Computed values

compound	symmetry	case	method	remark	result
intermetallic Ca3LaPb8	P-4m2, tetragonal	-	optB88-vdW	-	DOS within ~0.4 eV of EF 0.655 states/eV per atom
YInGa2Al2Sb6	Cm, monoclinic	-	PBE	doubtful: it includes the strain energy of another functional's geometry	enthalpy of formation -0.16 eV atom⁻¹
CaPbZrTiO6	P4mm	-	MACE-MPA-0 (machine-learned potential)	-	enthalpy of formation -2.90 eV atom⁻¹
WGeSi	P4mm	-	MACE-MPA-0 (machine-learned potential)	-	incompressibility 224 GPa
CuCo2S4 (copper cobalt sulfide)	Fd-3m, cubic	-	PBE	-	DOS within ~0.4 eV of EF 0.488 states/eV per atom
gray Se	-	(0001)-plane biaxial strain: -0.5%	PBE+D3(BJ)	doubtful: it relaxed to a cell whose proportions differ from the given one's by over 8%	strain energy 0.165 meV atom⁻¹; average in-plane stress (tensile positive) -0.158 GPa
ordered Ta0.25Nb0.75W	Cmmm, orthorhombic	-	r²SCAN	-	atomic volume 16.8 Å^3/atom
ordered MoS0.75Te1.25	Pm, monoclinic	-	vdW-DF-cx	-	theoretical band gap 0.00 eV